Formula & Symmetry & System & Theory & Remark & Result \\
\hline
first transition state in the aqueous cleavage of the Sn-O bond of Sn(OH)3-OSn(OH)3 (a cluster model of SnO2) by HO2⁻ (keeping its O-O bond) & - & 3 further explicit waters, etchant at 1 mol/L, a path on which the metal first binds the new group; at this point: Sn-O forms & B3LYP-D4/C-PCM & - & Sn–O_LG distance (LG: leaving group) 2.172 Å; imaginary-mode frequency ν$_i$ (magnitude) 58 1/cm; Sn···O distance for the bond being formed 3.174 Å; attack angle relative to the bond to the leaving group 87 ° \\
Cu substituting for one Co atom at a depth of 3.8 Å in Co/Si-terminated CoSi$_2$(110) & - & - & RPBE on rescaled rev-vdW-DF2 geometries & the same calculation in rev-vdW-DF2 missed its lab check on pure metals & substitution energy of Cu for Co relative to solid Cu and ferromagnetic bulk Co 1.41 eV \\
Ru & P6$_3$/mmc & N interstitial at a basal ⟨a⟩ edge dislocation, b = 1/3⟨11-20⟩, line direction ⟨1-100⟩, slip plane (0001), one defect per 9.3 Å of dislocation line & PBEsol & - & nearest-neighbor distance of N in the bulk 1.99 Å; Löwdin partial charge of N in bulk material -0.61 e \\
SiO$_2$ film on (11-20)-oriented 4H-SiC & - & Si atom (bonded to 4 O at 1.60 to 1.62 Å; 5.4 Å into the amorphous SiO2 from the interface) in a stack & PBEsol ΔSCF on HSE06 geometries & atoms' shifts narrowly missed their lab check; one small model of the interface; the frozen core made Si's shifts 12% too large in test molecules; includes this model's interface dipole & E$_B$ − ⟨E$_B$⟩ for Si 2p (average taken inside the 4H-SiC) 2.19 eV; initial-state term of ΔE$_B$(Si 2p) relative to the mean E$_B$ inside the 4H-SiC 0.56 eV; total minus initial-state Si 2p core-level shift (both relative to the mean line inside the 4H-SiC) 1.63 eV \\
(110) surface of molybdenum with a 2×1 superstructure of oxygen in threefold hollows at half-monolayer coverage & - & In atom (in CH3In; bonded to C, and to 3 Mo of the surface) of reacted InMe3 (split into CH3In (on Mo) and 2 × CH3 (on Mo)), at a coverage of 0.89/nm² & r2SCAN on r2SCAN+rVV10 geometries & other products may be lower & atoms-in-molecules (AIM) charge on In in the ground state 0.76 e; Bader charge of In with the core hole (hole charge included) 0.80 e; adsorbate Bader electron gain in the core-hole state (overstates charge transfer) 0.97 \\
m-ZrO$_2$(-111) hydroxylated with 4.5 bridging OH nm⁻² & - & reaction O-H* + Ru(dmbd)(CO)3 → O-Ru(CO)3(dmbd·H)* (Ru(dmbd)(CO)3 = tricarbonyl(2,3-dimethylbutadiene)ruthenium), 1.33 nm² surface unit cell & r2SCAN+rVV10 & - & transition-state Bader charge of the reacting O atom -1.22 e; transition-state Bader charge of the reacting H atom 0.38 e; transition-state Bader charge of the reacting Ru atom 1.10 e; transition-state Bader charge of the reacting C atom -0.35 e \\
the gas-phase ligand exchange WCl6 + SiH2I2 → WCl5I + SiH2ClI & - & - & transition-state theory with Eckart tunneling on r2SCAN-D4//ωB97X-D3(BJ) & not checked against measurements & common logarithm of the high-pressure limiting rate coefficient in cm³ molecule⁻¹ s⁻¹ at 100 °C -37.3; common logarithm of the high-pressure limiting rate coefficient in cm³ molecule⁻¹ s⁻¹ at 200 °C -32.6; common logarithm of the high-pressure limiting rate coefficient in cm³ molecule⁻¹ s⁻¹ at 300 °C -29.5; common logarithm of the high-pressure limiting rate coefficient in cm³ molecule⁻¹ s⁻¹ at 400 °C -27.3 \\
interfacial Ru in the Rh(111)/Si$_3$N$_4$(0001) coincidence interface (beta polymorph of Si$_3$N$_4$) & - & substitution at the most compressed Rh site, coverage one solute per 1.56 nm², 25 and 3 surface cells matched, relative rotation 30°, Si$_3$N$_4$ strained 2% and 2% & r²SCAN & not checked against measurements; an idealized interface, with no sites tried inside the Si3N4 & solute binding energy relative to a substitutional site in bulk Rh, negative if bound 0.02 eV \\
amorphous In-Ga-Zn oxide (In:Ga:Zn = 4:2:3) & - & In atom (with a share of the trapped electrons; neighbours O at 2.09, 2.20, 2.20 and 2.33 Å; nearest metal In at 2.75 Å; 2.15 Å from the defect) at an O vacancy holding one H (charge -1; as H on metal; the missing O was bonded to 3 In; nearest metals In at 1.7 Å, In at 2.1 Å, In at 2.3 Å, Ga at 3.0 Å and Zn at 3.1 Å) & LAK on r2SCAN geometries & such values missed their lab check, which had only other elements; a learned potential made the glass; it may ionize in a larger cell; metals trap two of the electrons, and in HSE06 such forms are almost never as stable as charge +1 & C_Q(¹¹⁵In) -225 MHz; EFG asymmetry parameter η 0.38 \\
Al(NiPr$_2$) + H⁻ channel of DEA to gaseous AlH(NiPr$_2$) & - & - & PBE0-D3(BJ)//ωB97X-D3(BJ) & not checked against measurements & thermochemical onset at 0 K 1.18 eV \\
the gas-phase addition MoO2F2 + BCl3 → MoO(BCl2O)ClF2 & - & - & ωB97M-V//ωB97X-D3(BJ) & - & quantum tunnelling correction factor at 100 °C from the Eckart model for the highest transition state 1; quantum tunnelling correction factor at 200 °C from the Eckart model for the highest transition state 1; quantum tunnelling correction factor at 300 °C from the Eckart model for the highest transition state 1; quantum tunnelling correction factor at 400 °C from the Eckart model for the highest transition state 1 \\
La/W co-substituted HfO$_2$ (monoclinic, P21/c) with cation fractions of 6.25% and 3.12%, respectively & - & unstressed, disorder represented by a single Hf$_{29}$La$_2$WO$_{64}$ quasirandom cell & HSE06 on r2SCAN+rVV10 geometries & not checked against measurements & computed energy gap (counting any defect levels) 3.89 eV \\
non-crystalline Ga-Zn oxide of metal composition Ga:Zn = 1:5 & - & Zn atom (neighbours O at 1.93, 1.95, 1.96 and 2.02 Å; nearest metal Ga at 2.93 Å; 2.79 Å from the defect) at an O vacancy (charge +1; the missing O was bonded to 1 Ga and 2 Zn; nearest metals Ga at 1.8 Å, Zn at 2.0 Å, Zn at 2.7 Å, Zn at 2.8 Å and Zn at 2.8 Å) & LAK on r2SCAN geometries & a learned potential made the glass; this form is never the stable one in HSE06 & integrated s spin density within the atom's PAW sphere -0.003 electrons; p-projected spin density integrated over the atomic PAW sphere -0.003 electrons; atomic d spin population ρ$_d$ within the PAW radius 0.002 electrons \\
amorphous In-Ga-Zn oxide (In:Ga:Zn = 3:1:2) & - & O atom (bonded to 4 In; 3.20 Å from the defect) at an O vacancy holding one H (charge +1; as H on metal; the missing O was bonded to 3 In and 1 Zn; nearest metals Zn at 1.7 Å, In at 2.2 Å, In at 2.5 Å, In at 2.6 Å and In at 3.4 Å) & LAK on r2SCAN geometries & such values missed their lab check; a learned potential made the glass; includes a lasting rearrangement of the glass & ¹⁷O QCC (C_Q) 1.52 MHz \\
Sc in place of one Ir atom in the top plane of the Ir(111) surface & - & - & rev-vdW-DF2 & - & signed vertical distance of Sc above the clean slab's top atoms 0.41 Å; off-site relaxation distance of scandium 0.41 Å; nearest Sc–Ir separation 2.79 Å; Bader effective charge of Sc 1.53 e; Δr$_{max}$ (host atoms) 0.05 Å \\
borophosphosilicate glass (Si$_{28}$B$_6$P$_4$O$_{75}$, B:P:Si = 3:2:14) & - & reaction P=O + H2O → P(OH)-OH of one molecule with one P=O bond, at one 1.45 Å bond picked as typical, with the attacked P bonded to O at 1.45, O at 1.57, O at 1.57 and O at 1.58 Å, and the double bond's O to P at 1.45 Å, the 1st of 2 such & transition-state theory on r2SCAN+rVV10 & not checked against measurements; the glass is a bond-switching model; other bonds change too; no tunnelling or back reaction & log10 per-bond rate (s⁻¹, equilibrated with 1 bar of gas, 400 °C) -1.9; log10 per-bond rate (s⁻¹, equilibrated with 1 bar of gas, 900 °C) 1.0 \\
Si-I & - & substitutional carbon complexed with a carbon interstitial defect, charge 0, D2d symmetry, local vibrational mode: the 3rd highest of 3 & PBEsol at r2SCAN's lattice & the ground state's spin is unsure & harmonic wavenumber for a supercell of 64 lattice sites with single-k-point sampling 535 1/cm \\
isolated neutral Na–Se atom pair & - & CM-frame energies, classical scattering off the repulsive wall of the lowest electronic state found & scalar-relativistic PBE0 & not checked against measurements & momentum-transfer cross section at 100 eV 2.96 Å²; momentum-transfer cross section at 300 eV 1.74 Å²; momentum-transfer cross section at 1000 eV 0.858 Å²; momentum-transfer cross section at 3000 eV 0.389 Å² \\
2L MoSe$_2$ (R-type, midpoint of the AbA BcB → AbA CaC path) & - & strain: +2% biaxial, stacking order: bottom → top, anions: uppercase & optB86b-vdW & not checked against measurements; sensitive to the choice of valence shells & total energy referenced to the AbA BcB-stacked structure 18.47 meV per unit cell; distance from the top atomic plane of the lower layer to the bottom atomic plane of the upper layer 3.254 Å \\
one Ag atom on free-standing pristine graphene & - & - & rev-vdW-DF2 on r2SCAN+rVV10 geometries & the same calculation in r2SCAN+rVV10 missed its lab check & adsorption energy at the most stable site, relative to the isolated atom (positive = bound) 0.16 eV; penetration transition-state energy vs. free atom 10.60 eV \\
AlN(0001) with 75% of the surface Al atoms bearing NH$_2$ and 25% bearing NH$_3$ & - & reaction Mo(CO)6 → Mo(CO)5* + CO, 1.00 nm² surface unit cell, gas-phase pressure of 10 Pa & transition-state theory on optB88-vdW//r2SCAN+rVV10 & r2SCAN+rVV10 missed its lab check on sticking probabilities; the polar slab has an unscreened field & Arrhenius activation energy of the surface reaction starting from the adsorbed state at 250 °C 1.33 eV; log k (base 10, k in s⁻¹) for the surface reaction from the adsorbed state at 250 °C 0.3; log10(k$_{rev}$/s⁻¹) at 250 °C 4.2; log10 of the reaction probability at 250 °C -12.2 \\
amorphous In-Ga-Zn-O (In:Ga:Zn = 10:1:1) & - & O atom (neighbours In at 2.04 Å (which has 5 O), In at 2.08 Å (5 O), In at 2.22 Å (5 O); 2.71 Å from the defect) at interstitial H (charge -1; as H on metal; nearest metals In at 1.8 Å, In at 1.8 Å, In at 3.2 Å, In at 3.3 Å and In at 3.5 Å) & LAK on r2SCAN geometries & such values missed their lab check; a learned potential made the glass; usually not the lowest form at this charge; includes a lasting rearrangement of the glass; the sign means little, as η is near 1 & ¹⁷O QCC (C_Q) 4.24 MHz; EFG asymmetry parameter η 0.97 \\
gaseous Sn(vinyl) & - & name: vinyltin & ωB97M-V//ωB97X-D3(BJ) & not checked against measurements & VIE 6.74 eV; adiabatic ionization energy (AIE) 6.69 eV; vertical electron affinity 0.93 eV; electron affinity (adiabatic) 0.99 eV; VDE (anion) 1.01 eV \\
SiGe (F-43m) with Sn on 6.25% of the Ge sites (1.5×10²¹ cm⁻³) & - & ordered alloy, periodic array of neutral dopants, at the undoped r2SCAN lattice, no spin-orbit coupling & LAK on r2SCAN geometries & not checked against measurements & energy shift of the top of the valence band on doping, with the cores of the host atoms lined up 0.049 eV; valence-band-edge spectral weight after doping 98 %; tin character of the valence band edge 6.1 %; change in CBM energy due to doping, with the host atom cores as reference 0.006 eV; remaining spectral weight at the bottom of the conduction band 99 %; projection of the CBM state onto Sn 4.0 % \\
gaseous AlH2(NEtMe) & - & - & PBE0-D3(BJ) & - & molecular dipole 1.05 D; E$_{HOMO}$ -6.46 eV; computed frontier orbital energy gap 5.60 eV; zero-point vibrational energy 326.3 kJ/mol; S°(298 K) 354 J/(mol K); harmonic wavenumber of the strongest infrared band 1928 1/cm \\
gas-phase reaction SiH2(NMe2)2 → SiH3(NMe2) + MeN=CH2 & - & - & CCSD(T)//PBE0-D3(BJ) & not checked against measurements & reaction enthalpy change, ΔH$_{rxn}$ (298 K) 157.6 kJ/mol \\
gas-phase reaction SeF2 + NH3 → SeF(NH2) + HF & - & - & transition-state theory on ωB97M-V//PBE0-D3(BJ) & not checked against measurements; the barrier from the reactants' complex may be much higher & common logarithm of the pseudo-unimolecular rate constant in s⁻¹ at 200 °C with the co-reactant at 100 Pa -8.5; common logarithm of the pseudo-unimolecular rate constant in s⁻¹ at 300 °C with the co-reactant at 100 Pa -6.6; common logarithm of the pseudo-unimolecular rate constant in s⁻¹ at 400 °C with the co-reactant at 100 Pa -5.3 \\
clean TiN(100) & - & MoO2Cl2 adsorbed on a full inhibitor layer of pyridine (bound by pyridine → C5H4N* + ½ H2; 4.5 per nm²), 1.78 nm² surface unit cell, gas-phase pressure of 10 Pa & transition-state theory on optB88-vdW//r2SCAN+rVV10 & not checked against measurements; the adsorbed precursor is ionized, so this holds only at about one per cell; with estimated vibrations & log₁₀ of the equilibrium fractional surface coverage of the undissociated molecule at 400 °C, reactions excluded -4.8 \\
clean IrO$_2$(110) & - & etch step Cl2(g) → 2 Cl (each on 1 Ir) (Cl2 breaking its Cl-Cl bond), surface unit cell of 1.20 nm² & RPBE//r2SCAN+rVV10 & not checked against measurements; its electronic state is in doubt & ΔE from the separated reactants to the product -2.91 eV \\
non-crystalline In-Zn oxide of metal composition In:Zn = 1:1 & - & O atom (neighbours Zn at 2.01 Å (which has 4 O), In at 2.07 Å (4 O), In at 2.20 Å (6 O); 2.69 Å from the defect) at an O vacancy (charge +2; the missing O was bonded to 2 In and 2 Zn; nearest metals Zn at 2.1 Å, In at 2.3 Å, In at 2.5 Å, Zn at 3.0 Å and Zn at 3.1 Å) & LAK on r2SCAN geometries & such values missed their lab check; a learned potential made the glass & ¹⁷O QCC (C_Q) -2.35 MHz; EFG asymmetry parameter η 0.10 \\
loss of NC$_4$H$_8$ from ZrCl$_3$(NC$_4$H$_8$) to give ZrCl$_3$ in the gas phase & - & ligand: pyrrolidino & ωB97M-V//ωB97X-D3(BJ) & not checked against measurements & BDE at 0 K 3.79 eV \\
ScCuGe & P-62m & DFT-r2SCAN optimised crystal structure & r2SCAN + SOC + Boltzmann transport with a constant mean free path & not checked against measurements & transverse orbital magnetoresistance Δρ/ρ at Bλ = 100 T nm (averaged over three axes) 1.1 %; transverse orbital magnetoresistance Δρ/ρ at Bλ = 1000 T nm (averaged over three axes) 61 %; orbital LMR at B × MFP = 100 T nm (mean of three axes) 0.33 %; orbital LMR at B × MFP = 1000 T nm (mean of three axes) 10 % \\